{"formula": "Sn₂Re₂S₃Te₅", "sg": "P3m1", "xc": "optB88-vdW", "density of states N(E) averaged over approximately E_F ± 0.4 eV [states/eV per atom]": 0.732}
{"formula": "La₈Sb₂Te₄SeS", "sg": "C2/m", "xc": "DFT (r2SCAN)", "density of states N(E) averaged over approximately E_F ± 0.4 eV [states/eV per atom]": 0.529, "shear modulus (VRH average) [GPa]": 31.56, "aggregate Young's modulus Y (VRH) [GPa]": 80.62, "isotropic Poisson ratio (VRH)": 0.277, "polycrystalline P-wave velocity [km/s]": 4.042, "speed of sound (shear waves, polycrystal) [km/s]": 2.244}
{"formula": "TaNb₂Ni₂Al₇", "sg": "Cm", "case": "-1.5% uniaxial deformation along [010]", "xc": "BEEF-vdW", "density of states N(E) averaged over approximately E_F ± 0.4 eV [states/eV per atom]": 0.618, "strain energy [meV/atom]": 2.836, "longitudinal stress in uniaxial tension (+) or compression (−) [GPa]": -3.941}
{"formula": "Ni4B3", "sg": "Pnma", "xc": "DFT (PBEsol)", "density of states N(E) averaged over approximately E_F ± 0.4 eV [states/eV per atom]": 0.342}
{"formula": "AlMo", "sg": "R3̄m", "xc": "LDA (VWN)", "density of states N(E) averaged over approximately E_F ± 0.4 eV [states/eV per atom]": 0.688}
{"formula": "FeZn2", "sg": "I4/mmm", "case": "spins parallel", "xc": "DFT-LDA", "density of states N(E) averaged over approximately E_F ± 0.4 eV [states/eV per atom]": 0.532, "spin polarization around the Fermi energy [%]": -33.00, "largest atomic spin magnetic moment [μ_B]": 2.314}
{"formula": "WCrNi6", "sg": "Pmm2", "case": "+1% uniaxial strain along [010]", "xc": "DFT (r2SCAN)", "density of states N(E) averaged over approximately E_F ± 0.4 eV [states/eV per atom]": 0.847, "largest atomic spin magnetic moment [μ_B]": 2.666}
{"formula": "SbTeSe₄", "sg": "C2/c", "xc": "r2SCAN+D3(BJ)", "density of states N(E) averaged over approximately E_F ± 0.4 eV [states/eV per atom]": 0.353}
{"formula": "WVS₂Te₂", "sg": "P6̄m2", "case": "nonmagnetic calculation", "xc": "DFT (PBEsol)", "density of states N(E) averaged over approximately E_F ± 0.4 eV [states/eV per atom]": 0.727}
{"formula": "AuCu₂GaS₄", "sg": "Ama2", "xc": "hybrid DFT (HSE06)", "density of states N(E) averaged over approximately E_F ± 0.4 eV [states/eV per atom]": 0.431}
{"formula": "TiV₃Te₈", "sg": "R3̄m", "case": "spin-parallel state", "xc": "rVV10+SOC", "density of states N(E) averaged over approximately E_F ± 0.4 eV [states/eV per atom]": 0.729, "largest atomic spin magnetic moment [μ_B]": 1.337, "maximum absolute local orbital moment [μ_B]": 0.016}
{"formula": "Ta₅CoRu₅Pt", "sg": "Imm2", "xc": "r2SCAN+rVV10", "density of states N(E) averaged over approximately E_F ± 0.4 eV [states/eV per atom]": 0.712}
{"formula": "MnPtCuAl", "sg": "F4̄3m", "case": "up-up-down-down magnetic structure", "xc": "DFT (PBEsol)", "density of states N(E) averaged over approximately E_F ± 0.4 eV [states/eV per atom]": 0.532, "largest atomic spin magnetic moment [μ_B]": 3.486}
{"formula": "Mg₄Pd₃Cu", "sg": "Cmmm", "xc": "r2SCAN+D3(BJ)+SOC", "density of states N(E) averaged over approximately E_F ± 0.4 eV [states/eV per atom]": 0.338}
{"formula": "CrNi₂Al₃", "sg": "P4/mmm", "xc": "DFT (PBEsol)", "remark": "not the ground state", "density of states N(E) averaged over approximately E_F ± 0.4 eV [states/eV per atom]": 0.636, "largest atomic spin magnetic moment [μ_B]": 1.853}
{"formula": "CsIn₃", "sg": "I4̄m2", "case": "-1% uniaxial deformation along [001]", "xc": "DFT-LDA", "density of states N(E) averaged over approximately E_F ± 0.4 eV [states/eV per atom]": 0.178}
{"formula": "Nb3Se4", "sg": "P63/m", "xc": "hybrid DFT (HSE06)", "density of states N(E) averaged over approximately E_F ± 0.4 eV [states/eV per atom]": 0.306}
{"formula": "FeGa₂Al₆", "sg": "P6̄2m", "case": "spin-parallel state", "xc": "DFT (PBEsol)", "density of states N(E) averaged over approximately E_F ± 0.4 eV [states/eV per atom]": 0.343, "spin polarization around the Fermi energy [%]": 0.92, "largest atomic spin magnetic moment [μ_B]": 0.407}
{"formula": "LaRuIrAsP", "sg": "C222", "xc": "DFT-LDA", "density of states N(E) averaged over approximately E_F ± 0.4 eV [states/eV per atom]": 0.523}
{"formula": "Fe₉Al₂Ga", "sg": "C2/m", "case": "ordered variant in Immm", "xc": "DFT (PBEsol)", "density of states N(E) averaged over approximately E_F ± 0.4 eV [states/eV per atom]": 1.029, "spin polarization around the Fermi energy [%]": -20.28, "largest atomic spin magnetic moment [μ_B]": 2.377}
{"formula": "Sr4Hf3RuO12", "sg": "P4/mmm", "xc": "DFT (r2SCAN)", "density of states N(E) averaged over approximately E_F ± 0.4 eV [states/eV per atom]": 0.101, "spin polarization around the Fermi energy [%]": -80.16, "largest atomic spin magnetic moment [μ_B]": 1.590}
{"formula": "CrSn12", "sg": "Im-3", "xc": "DFT (PBEsol)", "density of states N(E) averaged over approximately E_F ± 0.4 eV [states/eV per atom]": 0.556, "spin polarization around the Fermi energy [%]": 2.95, "shear modulus (VRH average) [GPa]": 9.78, "aggregate Young's modulus Y (VRH) [GPa]": 27.68, "C11 [GPa]": 71.55, "C12 [GPa]": 44.99}
{"formula": "Ir3Ge7-type Mo₃Sb₇", "case": "+2% uniaxial deformation along [001]", "xc": "rSCAN", "density of states N(E) averaged over approximately E_F ± 0.4 eV [states/eV per atom]": 0.791}
{"formula": "Ba₄Sn₂Sb₅", "sg": "P2/m", "xc": "r2SCAN+SOC", "density of states N(E) averaged over approximately E_F ± 0.4 eV [states/eV per atom]": 0.397}
{"formula": "TiReTe4", "sg": "P-3m1", "xc": "DFT-LDA", "density of states N(E) averaged over approximately E_F ± 0.4 eV [states/eV per atom]": 0.718}
{"formula": "Mg₃Y₂CuAu", "sg": "P1", "xc": "DFT (r2SCAN)", "remark": "doubtful: the cells may differ in a second way, such as a distortion that only some of them made, so their differences needn't come from the stated change", "density of states N(E) averaged over approximately E_F ± 0.4 eV [states/eV per atom]": 0.554, "relative energy vs. Amm2 ordering [meV/atom]": -0.278}
{"formula": "Pt6Pd5Si", "sg": "Cmmm", "case": "on the lattice of Pt6Ni5Si", "xc": "DFT (PBEsol)", "density of states N(E) averaged over approximately E_F ± 0.4 eV [states/eV per atom]": 0.935}
{"formula": "CoRuAg₁₄", "sg": "Cmmm", "xc": "DFT (PBEsol)", "density of states N(E) averaged over approximately E_F ± 0.4 eV [states/eV per atom]": 0.614, "spin polarization around the Fermi energy [%]": -33.01, "largest atomic spin magnetic moment [μ_B]": 1.759}
{"formula": "Sn3Si3C4Ge2", "sg": "P3m1", "case": "at 4 GPa", "xc": "mBEEF", "density of states N(E) averaged over approximately E_F ± 0.4 eV [states/eV per atom]": 0.125}
{"formula": "Nb₆PdGa", "sg": "P3̄", "xc": "DFT (r2SCAN)", "density of states N(E) averaged over approximately E_F ± 0.4 eV [states/eV per atom]": 0.954, "relative energy vs. Pm3̄ ordering [meV/atom]": -28.34}
{"formula": "EuAg", "sg": "Pnma", "xc": "HSE12s", "density of states N(E) averaged over approximately E_F ± 0.4 eV [states/eV per atom]": 0.530, "spin polarization around the Fermi energy [%]": 15.25, "largest atomic spin magnetic moment [μ_B]": 7.079}
{"formula": "NiVO₄", "sg": "C2/m", "case": "+1.5% uniaxial deformation along [010]", "xc": "DFT (PBEsol)", "density of states N(E) averaged over approximately E_F ± 0.4 eV [states/eV per atom]": 0.373, "spin polarization around the Fermi energy [%]": 21.26, "largest atomic spin magnetic moment [μ_B]": 0.292}